{"formula": "AsCdGePSn", "sg": "P1", "xc": "HSE", "computed band gap [eV]": 0.07}
{"formula": "As5CsS8", "sg": "Cm", "xc": "an optimally tuned hybrid with spin-orbit coupling", "computed band gap [eV]": 1.18}
{"formula": "Pt2SSe", "sg": "P-4m2", "xc": "r2SCANh", "computed band gap [eV]": 1.24}
{"formula": "Al2GeTe", "sg": "I-42d", "xc": "HSE", "computed band gap [eV]": 1.61}
{"formula": "Al4Li4NiSi4", "sg": "P-43m", "xc": "HSE", "computed band gap [eV]": 0.00}
{"formula": "CuNaS3Ti", "sg": "Pnma", "xc": "HSE", "computed band gap [eV]": 0.93}
{"formula": "Ge3K3N5", "sg": "P-1", "xc": "HSE", "computed band gap [eV]": 2.39}
{"formula": "Nb4Si5V2", "sg": "Ibam", "xc": "r²SCAN", "computed band gap [eV]": 0.00}
{"formula": "GaP", "xc": "evGW0", "computed band gap [eV]": 2.48, "expt.": "band gap = 2.26 eV (zinc blende, indirect)"}
{"formula": "MgN2Ti", "sg": "R-3m", "xc": "evGW0", "computed band gap [eV]": 1.48}
{"formula": "zircon-type CeO4Si", "xc": "r2SCAN0", "computed band gap [eV]": 4.42}
{"formula": "GeLa2P", "sg": "Cmcm", "xc": "HSE", "computed band gap [eV]": 0.00}
{"formula": "Ge3Li2Sr2", "sg": "Cmcm", "xc": "GGA-PBEsol", "computed band gap [eV]": 0.00}
{"formula": "HfS3Sn", "sg": "Pnma", "xc": "G0W0 with spin-orbit coupling", "computed band gap [eV]": 1.68}
{"formula": "Ca4Al6O12Te", "sg": "I-43m", "xc": "HSE", "computed band gap [eV]": 4.19}
{"formula": "CsPN2", "sg": "C2/c", "xc": "HSE", "computed band gap [eV]": 4.79}
{"formula": "CsK2O8P2Sc", "sg": "P-3m1", "xc": "r²SCAN", "computed band gap [eV]": 4.74}
{"formula": "Hf6N", "sg": "P-31m", "xc": "r²SCAN", "computed band gap [eV]": 0.00}
{"formula": "DyKSe4", "sg": "P4/nbm", "xc": "DD-r2SCANH", "remark": "4f levels left out", "computed band gap [eV]": 1.53}
{"formula": "In2S5Sr2", "sg": "P-3m1", "xc": "HSE", "computed band gap [eV]": 1.39}
{"formula": "ITaTe4", "sg": "P-1", "xc": "G0W0 with spin-orbit coupling", "computed band gap [eV]": 0.58}
{"formula": "As2Ga2Te5", "sg": "C2/m", "xc": "r2SCAN+rVV10", "computed band gap [eV]": 0.06}
{"formula": "rock salt BaO", "xc": "G0W0 with spin-orbit coupling", "computed band gap [eV]": 3.87, "expt.": "band gap = 3.98 eV (NaCl structure, 2 K, direct, at X)"}
{"formula": "Be3Se4Zn", "sg": "R3m", "xc": "HSE", "computed band gap [eV]": 3.07}
{"formula": "anti-CdI2-type OTi2", "sg": "P-3m1", "xc": "r2SCAN+D4", "computed band gap [eV]": 0.00}
{"formula": "Cu3TaTe4", "sg": "P-43m", "xc": "HSE", "computed band gap [eV]": 1.79}
{"formula": "CoLa4Sn8", "sg": "Pmm2", "xc": "r²SCAN", "computed band gap [eV]": 0.00}
{"formula": "monoclinic Nb12O29", "xc": "HSE", "computed band gap [eV]": 0.00}
{"formula": "ilmenite-type MnGeO3", "sg": "R-3", "xc": "r²SCAN", "computed band gap [eV]": 2.06}
{"formula": "tetragonal Mn2Sb", "xc": "r²SCAN", "computed band gap [eV]": 0.00}
{"formula": "Sc5Te4", "sg": "I4/m", "xc": "r2SCAN+rVV10", "computed band gap [eV]": 0.00}
{"formula": "CdO4Rh2", "sg": "Fd-3m", "xc": "HSE", "computed band gap [eV]": 2.75}